compound & space group & case & functional & remark & result \\
\hline
4H-silicon carbide & P6$_3$mc & Cd-for-Si substitution ($\mathrm{Cd_{Si}}$), 4H polytype, charge +1, spin 3/2, on the hexagonal site of Si, about C3v symmetry, nucleus: Si with 4 C at 1.86 to 1.89 Å, 1.86 Å from the atom with the most spin, mean of 6 alike & HSE06 hybrid DFT & the isotropic part lacks core polarization & weakest principal silicon-29 hyperfine coupling 7.64 MHz; intermediate-magnitude principal value of the ²⁹Si hyperfine tensor 8.65 MHz; largest-magnitude principal value of the ²⁹Si hyperfine tensor 8.89 MHz \\
Pca2_1 ZrO$_2$ (001) slab in vacuum (6 cation layers) & - & polarization along c, 1×2 surface cell, positive and negative polar surfaces bearing 2 OH⁻ and 2 H⁺ respectively, Be-doped (1 on Zr sites, with 1 O vacancy, per 53 Å² cell), dopants in the surface cation layer on the positive side & LDA on r2SCAN+rVV10 geometries & the same calculation in r2SCAN+rVV10 missed its lab check; includes a lasting rearrangement of the host; includes a rearrangement of a face with the dopants in the middle & segregation energy of Be from the film's middle, negative if favorable -0.679 eV per Be \\
the first intermediate in the aqueous cleavage of the In-O bond of In(OH)2(H2O)-OSi(OH)3 (a cluster model of a silicate of In) by HF2⁻ & - & 3 further explicit waters, etchant at 1 mol/L, a path on which the metal first binds the new group; at this point: with the bond whole and a new group other than water on the metal & ωB97M-V/SMD//B3LYP-D4 & - & Wiberg bond index (WBI) for the In-O bond to the departing group 0.40; intrinsic atomic orbital partial charge on the central indium atom 1.59 e; intrinsic atomic orbital (IAO) charge of the departing oxygen -1.06 e; bond order (Wiberg) of the new In–F linkage 0.43 \\
gaseous WCl2(NH2) & - & name: amidodichlorotungsten & binary-encounter-Bethe (BEB) theory on G0W0 levels//ωB97X-D3(BJ) & not checked against measurements & total electron ionization cross section at 8 eV 0.00583 Å²; total electron ionization cross section at 10 eV 0.389 Å²; total electron ionization cross section at 12 eV 1.03 Å²; total electron ionization cross section at 15 eV 3.35 Å²; total electron ionization cross section at 20 eV 7.10 Å²; total electron ionization cross section at 30 eV 11.8 Å² \\
amorphous oxide of In and Zn in the atomic ratio 5:1 & - & In atom (bonded to 6 O; to 5 O without the defect; 3.32 Å from the defect) at an O vacancy holding two H (charge 0; as two H on metals; the missing O was bonded to 3 In; nearest metals In at 2.0 Å, In at 2.1 Å, In at 2.2 Å, In at 3.3 Å and Zn at 3.3 Å) & r2SCAN meta-GGA & such values missed their lab check, which had only other elements; a learned potential made the glass & QCC C_Q for In-115 -110 MHz; asymmetry η$_Q$ of the quadrupole coupling tensor 0.57 \\
c-silicon & - & Cr interstitial defect next to a substitutional Ga dopant ($\mathrm{Cr_{i}}$–$\mathrm{Ga_{Si}}$), spin state with total moment 4 μB for defect charge +1 and 5 μB for defect charge 0 & HISS & the carrier changes its orbital on the way; such barriers missed their lab check, and real ones can be far lower & Marcus-theory energy barrier to hole capture, initial charge 0 0.32 eV \\
an O vacancy near the interface of amorphous Al2O3 on amorphous SiO2 & - & 0.9 Å into the amorphous SiO2 from interface 1, total charge 0, reaction: Si-Si + H2O → Si-OH + H-Si & HISS + transition-state theory with a kT/h prefactor & one path at one site in one model; an end point may not be fully relaxed; more than one step, with one saddle converged; not checked against measurements & log10(k$_f$/s⁻¹) with zero-point energy correction at 125 °C -12.3; log10(k$_f$/s⁻¹) with zero-point energy correction at 400 °C -1.8 \\
gas-phase protolysis PtH2(MeCp)(CH3) + H2 → PtH3(MeCp) + CH4 & - & - & ωB97X-D3(BJ) & - & first reactant's reacting Pt–C bond length 2.06 Å; Mayer bond order in reactant 1 of the Pt–C bond involved in the reaction 0.91; Hirshfeld charge of Pt in the first reactant 0.34 e; d(H–H) of the reacting bond in the second reactant 0.76 Å; Mayer bond index of the reacting H–H bond of the second reactant 1.00 \\
the reaction HCOOH* → HCO* + OH* on Ru(10-15) precovered with 8.9 CO per nm² & - & 1.35 nm² cell & harmonic transition-state theory on rev-vdW-DF2 & this method missed its lab check on clean surfaces' barriers; the barrier may be too high, as the path starts above the reactants' lowest state; the layer rearranges into a higher form than its reference, and a lower one may exist; the search may have missed a lower arrangement of the layer; any barrier to entering the layer is left out & log10(reaction probability per collision from the gas) at 300 °C, site blocking by the layer ignored -6.6 \\
gas-phase protolysis Pt(CH3)(cod)Cl + HCl → Pt(cod)Cl2 + CH4 & - & cod: 1,5-cyclooctadiene & PBE0-D3(BJ)//ωB97X-D3(BJ) & the same calculation in ωB97M-V missed its lab check on activation energies & enthalpy of activation at 298 K (singlet pathway, from separated reactants) 69.2 kJ mol⁻¹ \\
atomic H adsorbed on Ni-terminated δ-Ni2Si(100) (axes b < a < c) precovered with 11.5 H per nm² & - & slab area 1.05 × 10⁻¹⁴ cm² per cell & RPBE//rev-vdW-DF2 & the same calculation in rev-vdW-DF2 missed its lab check on clean surfaces & H$_2$(g)-referenced formation energy 0.24 eV; weakening of adsorption relative to the clean surface (positive if weaker) 0.42 eV \\
zinc-blende GaAs & F-43m & interstitial W, charge +3, spin 3/2, about Td symmetry, nucleus: As with 4 Ga at 2.51 to 2.53 Å and 1 W at 2.81 Å, 2.81 Å from the atom with the most spin, mean of 6 alike & r2SCAN on HSE06 geometries & - & C$_Q$(⁷⁵As) -45.5 MHz; local spin population from Voronoi analysis 0.083 electrons \\
single Ta atom on freestanding monolayer 1H-MoTe$_2$ with an O_Te substitutional defect in the upper face & - & - & r2SCAN+rVV10 & not checked against measurements; the top is a crossing of two electronic states; the path crosses beside the opening; a trap on the path costs more to leave; from below, a trap on the path costs more to leave & out-of-plane diffusion barrier across the sheet from the top side, from the landing site 4.37 eV; energy barrier for penetration through the sheet from below, measured from the landing site 0.29 eV \\
silicon and cerium co-doped HfO$_2$, antipolar orthorhombic phase (Pbca), at 3.12% and 3.12% of cation sites, respectively & - & zero stress, one Hf$_{30}$SiCeO$_{64}$ special quasirandom structure (SQS) & HSE06 on r2SCAN+rVV10 geometries & not checked against measurements & energy relative to the polar o-phase (Pca2_1) 3.5 meV per formula unit \\
BAs (boron arsenide) & F$\bar{4}$3m & relaxed [100] tensile loading at a fixed hydrostatic pressure of 4 GPa, with the pressurized crystal as the stress and strain reference & r2SCAN meta-GGA & - & effective elastic modulus of the slowest sound wave at tensile strain ε = 27.5% 7.2 GPa \\
Si0.5Ge0.5(100)-(2×1), with one H on each dimer atom & - & F atom (in F3S; bonded to S; F-S 1.59 Å) of reacted SF4 (split into F3S (on Ge) and F (on Si)), coverage 0.82 per nm² & r2SCAN on r2SCAN+rVV10 geometries & one random arrangement of the alloy; other products may be lower; less sure, as electrons probably drifted into a level that the hole pulls down & Q$_{Bader}$ of F (final state, incl. core-hole charge) 0.03 e; extra electrons in the adsorbate's Bader volumes with the core hole relative to the ground state (overestimate of charge transfer) 0.44 \\
a-In–Ga–Zn–O with cation ratio In:Ga:Zn = 1:1:2 & - & Zn atom (bonded to 4 O; 3.06 Å from the defect) at interstitial H (charge -1; as H on metal; nearest metals Zn at 1.7 Å, In at 2.0 Å, In at 2.8 Å, Zn at 3.1 Å and Ga at 3.4 Å) & r2SCAN meta-GGA & not checked against measurements; a learned potential made the glass; usually not the lowest form at this charge; without the cell's charged background, about 0.2 eV higher per unit of positive charge; with the core hole its sign may differ & Zn 1s BE shift (initial state only) vs. mean Zn BE of the defect-free film -0.02 eV; ΔE$_B$(Zn 1s, initial state) with respect to the same site in the defect-free cell 0.02 eV \\
hydroxylated α-Al2O3(0001), with 15.3 bridging OH per nm² & - & C atom (in a molecule with no bond to the surface; bonded to O and Co; one of 6 alike) of intact adsorbed dicobalt hexacarbonyl tert-butylacetylene, coverage 0.73 per nm² & r2SCAN ΔSCF on r2SCAN+rVV10 geometries & not checked against measurements; less sure, as electrons probably drifted into a level that the hole pulls down & core-level C 1s binding-energy shift (relative to C bonded to O and Co in gaseous CCTBA, a mean over 6 such atoms) -0.93 eV; final-state (screening) part of the C 1s shift (relative to C bonded to O and Co in gaseous CCTBA, a mean over 6 such atoms) -0.71 eV \\
bare MgO(100) slab & - & one impact of a neutral 50 eV Ar atom, normal impact, line of incidence missing the top O by 1.09 Å and the top Mg by 1.11 Å, substrate at 0 K, z measured downward from the highest host atom, z < 0 above & r2SCAN molecular dynamics & the total energy wasn't well conserved; one trajectory, not a mean & net potential-energy increase ΔE$_p$ after 23.1 fs 19.09 eV; net potential-energy increase ΔE$_p$ after 32.2 fs 21.00 eV; net potential-energy increase ΔE$_p$ after 125.9 fs 28.45 eV; net potential-energy increase ΔE$_p$ after 169.5 fs 23.43 eV; net potential-energy increase ΔE$_p$ after 202.3 fs 19.00 eV; net potential-energy increase ΔE$_p$ after 234.2 fs 18.16 eV \\
TiSi$_2$ (titanium disilicide) & Fddd & freestanding nanowire (growth direction [100], diameter 1.57 nm), a shortest and c longest, Ti$_{22}$Si$_{44}$ per period, 66 atoms in total & r2SCAN meta-GGA & not checked against measurements; partly reconstructed from the ideal cut & energy per atom relative to the bulk crystal at 0 K 0.426 eV per atom; excess energy normalized by the nominal surface area at 0 K 1.91 J/m2 \\
diamond (carbon) & - & substitutional Sn dopant next to a substitutional Be dopant ($\mathrm{Sn_{C}}$–$\mathrm{Be_{C}}$), most stable geometry for each charge state & HSE06 hybrid DFT & - & (+1/0) defect level above the top of the valence band 0.45 eV; pressure coefficient of the (+1/0) transition level relative to the valence band maximum 3 meV/GPa; pressure coefficient of the energy separation from the (+1/0) level up to the CBM 3 meV/GPa \\
dissociation of adsorbed Al(N(CH$_3$)$_2$)2(EtCp) into Al(N(CH$_3$)$_2$)2* and EtCp* on Al/Ru-terminated RuAl(110) & - & - & harmonic transition-state theory on rev-vdW-DF2 & this method missed its lab check on barriers; an adsorbate's ring lies on the surface, and has nearly left its metal & base-10 logarithm of the forward reaction rate constant in s⁻¹ at 200 °C 5.9; base-10 logarithm of the forward reaction rate constant in s⁻¹ at 300 °C 7.3; base-10 logarithm of the forward reaction rate constant in s⁻¹ at 400 °C 8.3 \\
Pca2_1 ZrO$_2$ (011) slab in vacuum (8 cation layers) & - & c is the polar axis, 1 O per 38 Å² exchanged for Cl on each surface (2 Cl per O), faces assigned from the as-cleaved polarization & one-shot HSE06 on r2SCAN+rVV10 orbitals and geometries & not checked against measurements; the film left that phase as it relaxed, and what it became depends on the search; the bare film is only metastable & ΔE$_{rxn}$ per O exchanged for 2 Cl (clean-slab reference, HCl consumed, H$_2$O formed, negative if favored) -2.422 eV \\
amorphous oxide of In and Ga in the atomic ratio 3:1 & - & O atom (bonded to 3 In; to 4 In without the defect; 2.37 Å from the defect) (the higher in coupling of 2 such) at interstitial H (charge -1; as a hydroxyl; nearest metals In at 2.4 Å, In at 2.6 Å, In at 2.8 Å, In at 2.8 Å and In at 3.5 Å) & HSE06 on r2SCAN geometries & such values missed their lab check; a learned potential made the glass; it may ionize in a larger cell; metals trap two of the electrons, and in HSE06 such forms are almost never as stable as charge +1; includes a lasting rearrangement of the glass & ¹⁷O quadrupolar coupling constant C_Q 5.86 MHz \\